lithium trihydrogen selenite (Li(H<sub>2</sub>SeO<sub>3</sub>)(HSeO<sub>3</sub>)) [Pc, No. 7], holes; HSE06 + spin-orbit coupling; thermopower S with 1e+18 carriers/cm³ at 600 K: 743 μV K⁻¹; thermopower S with 1e+19 carriers/cm³ at 600 K: 544 μV K⁻¹; thermopower S with 1e+20 carriers/cm³ at 600 K: 347 μV K⁻¹; thermopower S with 1e+21 carriers/cm³ at 600 K: 159 μV K⁻¹
InTeI [P2<sub>1</sub>/c, No. 14], T = 300 K; r²SCAN+rVV10; 50% quantile of the κ<sub>L</sub>-weighted phonon frequency distribution for a 100 nm grain size: 25 cm-1; 90% quantile of the κ<sub>L</sub>-weighted phonon frequency distribution for a 100 nm grain size: 64 cm-1
SrCaMgSbP [Cmc2<sub>1</sub>, No. 36]; r²SCAN; powder SHG coefficient: 7.59 pm/V; largest nonlinear optical coefficient d with fundamental and second harmonic polarised in the same direction: 11.2 pm/V; Miller δ: 0.023 pm/V
K3NaTh2O6 [C2/c]; r²SCAN; electronic contribution to the dielectric constant: 3.19; ε<sub>ion</sub>: 9.50; optical index n: 1.79; birefringence magnitude: 0.118; reflectance in the transparent region below the gap: 0.080; electronic polarizability volume: 21.5 Å³ per formula unit
CaV(BO<sub>3</sub>)<sub>2</sub> [P-1, No. 2], T = 300 K; r²SCAN+U; phonon frequency below which 50% of the heat is carried: 102 cm-1; phonon frequency below which 90% of the heat is carried: 248 cm-1
KNaGdTaO<sub>5</sub> [P4/nmm, No. 129]; r²SCAN; energy above the ground-state hull: 0.0 meV atom⁻¹; cohesive energy: 6.09 eV/atom; crystallographic density D<sub>x</sub>: 6.05 g/cm3; energy of formation including the spin-orbit interaction: -2.969 eV/atom
Fe5Si [P-3m1]; GGA-PBEsol; intrinsic resistivity at 300 K: 21.0 μΩ cm
InGa3O6 [Cm], electrons; HSE06 + spin-orbit coupling; thermopower S with 1e+18 carriers/cm³ at 600 K: -414 μV K⁻¹; thermopower S with 1e+19 carriers/cm³ at 600 K: -222 μV K⁻¹; thermopower S with 1e+20 carriers/cm³ at 600 K: -74 μV K⁻¹
SrCl2·6H2O [P321]; r²SCAN and r²SCAN+rVV10; electronic contribution to the dielectric constant: 2.37; ε<sub>ion</sub>: 3.90; optical index n: 1.54; birefringence magnitude: 0.051; reflectance in the transparent region below the gap: 0.045; electronic polarizability volume: 16.2 Å³ per formula unit [experiment: refractive index = 1.5364 (at 589 nm)]
LaY15O24 [C2]; r²SCAN; strongest IR peak position: 356 cm-1; absolute infrared intensity of the most intense band: 3654 km/mol; ΣI_IR: 33841 km/mol; ω<sub>LO</sub>,max: 616 cm-1
rock-salt RbCl [Fm-3m]; r²SCAN and r²SCAN+rVV10; ε(0): 4.6 [experiment: static permittivity = 4.92 (298 K)]
cubanite (CuFe<sub>2</sub>S<sub>3</sub>) [Pnma, No. 62]; r²SCAN; formation energy from the elements: -0.56 eV/atom
BaB2S4 [Cc], electrons; HSE06 + spin-orbit coupling; thermopower S with 1e+18 carriers/cm³ at 300 K: -576 μV K⁻¹; thermopower S with 1e+19 carriers/cm³ at 300 K: -379 μV K⁻¹; thermopower S with 1e+20 carriers/cm³ at 300 K: -186 μV K⁻¹; thermopower S with 1e+21 carriers/cm³ at 300 K: -36 μV K⁻¹
CdZn3O4 [P3m1]; r²SCAN (remark: without LO-TO splitting); highest optical phonon frequency at Γ: 578 cm-1
Ba<sub>2</sub>SnSbAs [P2<sub>1</sub>/m, No. 11], holes; r²SCAN + spin-orbit coupling (remark: The undoped crystal's own electrons and holes change the coefficient by 10 μV/K or more up to 10¹⁹ per cm³ at 300 K, up to 10²⁰ at 600 K and up to 10²⁰ at 900 K, and the second set's often at heavier doping and lower temperature too. Those values, of which some even have their sign reversed, hang on the gap, and on giving electrons and holes the same relaxation time. r2SCAN usually makes a gap too narrow. HSE06 gives these bands a gap of 0.28 eV); thermopower S with 1e+18 carriers/cm³ at 600 K: -100 μV K⁻¹; thermopower S with 1e+19 carriers/cm³ at 600 K: -14 μV K⁻¹; thermopower S with 1e+20 carriers/cm³ at 600 K: 154 μV K⁻¹; thermopower S with 1e+21 carriers/cm³ at 600 K: 32 μV K⁻¹
Zr<sub>2</sub>Ga [I4/mcm, No. 140]; r²SCAN; one-dimensional r.m.s. amplitude of vibration of zirconium atoms at 298 K: 0.076 Å; one-dimensional r.m.s. amplitude of vibration of gallium atoms at 298 K: 0.077 Å
Y<sub>2</sub>TiVO<sub>6</sub> [P2<sub>1</sub>/c, No. 14], T = 300 K; r²SCAN+U; a-axis lattice thermal conductivity: 5.5 W m-1 K-1; lattice thermal conductivity κ<sub>l</sub> in the b direction: 5.7 W m-1 K-1; lattice part of the thermal conductivity along c: 5.1 W m-1 K-1
NASICON-type AgSn<sub>2</sub>(PO<sub>4</sub>)<sub>3</sub>; r²SCAN; energy above the ground-state hull: 0.0 meV atom⁻¹; cohesive energy: 5.05 eV/atom; crystallographic density D<sub>x</sub>: 4.28 g/cm3; energy of formation including the spin-orbit interaction: -2.064 eV/atom
LiSrPO4 [P61]; r²SCAN; centre wavenumber of the strongest Raman band: 940 cm-1; area percentage of the strongest Raman peak: 42; scattering efficiency of the strongest Raman line: 44 ×10⁻⁹ per cm per sr; sum of the scattering efficiencies of all Raman lines: 110 ×10⁻⁹ per cm per sr; Tr(ε<sub>∞</sub>)/3: 2.62
Ba<sub>2</sub>CaB<sub>6</sub>O<sub>12</sub> [R-3, No. 148]; HSE; electronic contribution to the dielectric constant: 2.66; optical index n: 1.63; birefringence magnitude: 0.121; reflectance in the transparent region below the gap: 0.058; electronic polarizability volume: 22.3 Å³ per formula unit
Rb<sub>4</sub>MnBr<sub>6</sub> [R-3c, No. 167]; r²SCAN+U+rVV10; vibrational free energy at 50 K: 14 meV atom⁻¹; vibrational free energy at 100 K: 5 meV atom⁻¹; vibrational free energy at 200 K: -28 meV atom⁻¹; vibrational free energy at 298 K: -74 meV atom⁻¹; vibrational free energy at 600 K: -258 meV atom⁻¹; vibrational free energy at 1000 K: -562 meV atom⁻¹
IrPdB [Fdd2, No. 43]; r²SCAN; critical temperature T<sub>c</sub> (Coulomb pseudopotential μ* = 0.10): 0.40 K; critical temperature T<sub>c</sub> (Coulomb pseudopotential μ* = 0.16): 0.00 K
kiddcreekite (Cu<sub>6</sub>SnWS<sub>8</sub>); r²SCAN (remark: signs depend on the cell's orientation); electro-optical coefficient r41: -1.08 pm/V
SrZrV2O8 [C2/m], holes; HSE06 + spin-orbit coupling; maximum PF/τ at 300 K with a Seebeck coefficient of at least 100 μV/K in magnitude: 8.8 ×10¹⁰ W/(m K² s)
CoCrS<sub>2</sub> [P-4m2, No. 115], T = 600 K; r²SCAN+rVV10; force from third-order IFCs as % of that from second-order IFCs at classical thermal displacements: 27; Γ<sub>4ph</sub> as a percentage of Γ<sub>total</sub> for heat-carrying phonons: 20; tunnelling contribution as a percentage of thermal conductivity: 1
OsSbTe [P2<sub>1</sub>/c, No. 14]; HSE06 + spin-orbit coupling; n<sub>i</sub>(900 K): 8.3e+16 per cm³
SrScO(AsO4) [C2/c]; r²SCAN; RMS atomic displacement (As, a axis, 298 K): 0.067 Å; rms vibrational amplitude of As in the b direction at 298 K: 0.066 Å; rms displacement of As along c at 298 K: 0.073 Å; RMS atomic displacement (O, a axis, 298 K): 0.102 Å; rms vibrational amplitude of O in the b direction at 298 K: 0.090 Å; rms displacement of O along c at 298 K: 0.099 Å
ZnNiFe4O8 [R3m]; r²SCAN+U; mean force-constant self-term for Zn: 175 N/m; mean force-constant self-term for Ni: 216 N/m; mean force-constant self-term for Fe: 257 N/m; mean force-constant self-term for O: 204 N/m
Ag<sub>2</sub>HgSiTeS<sub>3</sub> [Cm, No. 8], electrons; r²SCAN + spin-orbit coupling (remark: The undoped crystal's own electrons and holes change the coefficient by 10 μV/K or more up to 10¹⁸ per cm³ at 600 K and up to 10¹⁹ at 900 K, and the second set's often at heavier doping and lower temperature too. Those values hang on the gap, and on giving electrons and holes the same relaxation time. r2SCAN usually makes a gap too narrow. HSE06 gives these bands a gap of 1.09 eV); maximum S²σ/τ at 300 K: 4.7 ×10¹⁰ W/(m K² s); maximum S²σ/τ at 600 K: 15 ×10¹⁰ W/(m K² s); maximum S²σ/τ at 900 K: 28 ×10¹⁰ W/(m K² s)
lithium pyroarsenate (Li<sub>4</sub>As<sub>2</sub>O<sub>7</sub>) [P-1, No. 2], holes; r²SCAN + spin-orbit coupling (remark: The holes are so heavy that they may hop rather than move in bands, which the calculation assumes); thermopower S with 1e+18 carriers/cm³ at 900 K: 814 μV K⁻¹; thermopower S with 1e+19 carriers/cm³ at 900 K: 615 μV K⁻¹; thermopower S with 1e+20 carriers/cm³ at 900 K: 417 μV K⁻¹; thermopower S with 1e+21 carriers/cm³ at 900 K: 218 μV K⁻¹
MgAl<sub>2</sub>Se<sub>2</sub>S<sub>2</sub> [R-3m, No. 166], T = 300 K; r²SCAN+rVV10; 50% quantile of the κ<sub>L</sub>-weighted phonon frequency distribution for a 100 nm grain size: 91 cm-1; 90% quantile of the κ<sub>L</sub>-weighted phonon frequency distribution for a 100 nm grain size: 142 cm-1
PbZrO3 [Pbam], Zr 3d core level, reference: zirconium, in space group 194; r²SCAN; core-electron binding energy (CEBE) measured from the VB top: 179.65 eV; BE shift: 0.85 eV; initial-state component of the XPS chemical shift: -1.12 eV; core-hole screening contribution to the binding energy shift: 1.97 eV